Simulation summary

1. Heusler Ru2MnGe: r2SCAN, from the Fermi surface average plasma frequency 3.77 eV
2. NiAlSi2 [P3m1]: r2SCAN+rVV10, from the Fermi surface average plasma frequency 4.13 eV
3. BaNiAsH [P4/nmm]: r2SCAN, from the Fermi surface average plasma frequency 3.59 eV
4. WMoTe2 [P-6]: r2SCAN+rVV10, from the Fermi surface average plasma frequency 0.97 eV
5. Cs2Ni3As3 [P-6m2]: r2SCAN+rVV10, from the Fermi surface average plasma frequency 2.65 eV
6. ZrNi3 [P63/mmc]: r2SCAN, from the Fermi surface average plasma frequency 2.53 eV
7. MoNiP2 [P63/mmc]: PBEsol, from the Fermi surface average plasma frequency 3.59 eV
8. LiCaPdGe [Pnma]: r2SCAN, from the Fermi surface average plasma frequency 3.28 eV
9. RaBa [Pm-3m]: r2SCAN, from the Fermi surface average plasma frequency 2.93 eV
10. ScTa2C2N [P4/nmm]: r2SCAN+rVV10, from the Fermi surface average plasma frequency 6.24 eV
11. BaAg2CuTe3 [P21/m]: r2SCAN, from the Fermi surface average plasma frequency 3.42 eV
12. SrGaSn [P63mc]: PBE, from the Fermi surface average plasma frequency 3.52 eV
13. Nb6SnSb [Pm-3]: r2SCAN, from the Fermi surface average plasma frequency 3.10 eV
14. ThPaPt2 [P21/c]: r2SCAN, from the Fermi surface average plasma frequency 2.47 eV
15. MoP2 [Cmc21]: r2SCAN+rVV10, from the Fermi surface average plasma frequency 2.10 eV
16. 211 MAX phase Ta2AlC: r2SCAN+rVV10, from the Fermi surface average plasma frequency 5.04 eV
17. LaTh3C8 [C2]: r2SCAN+rVV10, from the Fermi surface average plasma frequency 4.73 eV
18. Zr8Nb2Sb7 [P-31m]: PBEsol, from the Fermi surface average plasma frequency 2.20 eV
19. Li9Al4 [C2/m]: r2SCAN+rVV10, from the Fermi surface average plasma frequency 4.10 eV
20. RaW3P3 [P63/m]: r2SCAN, from the Fermi surface average plasma frequency 1.91 eV
21. Sr2Ag2Te [P-3m1]: r2SCAN+rVV10, from the Fermi surface average plasma frequency 3.41 eV
22. TaPt6Sb [P21/m]: r2SCAN, from the Fermi surface average plasma frequency 2.79 eV
23. Ba2Sr3Ge3 [I4cm]: r2SCAN, from the Fermi surface average plasma frequency 0.68 eV
24. Ir4CdB3 [Pmmm]: r2SCAN, from the Fermi surface average plasma frequency 5.23 eV